DFT results

compound	space group	system	functional	E_strain [meV/atom]	average in-plane stress (σ_xx + σ_yy)/2 (tensile > 0) [GPa]
Ti3Ta2Ru4Cu	P4mm	+1.6% biaxial strain in the (001) plane	MACE-MPA-0 (machine-learned potential)	5.726	3.706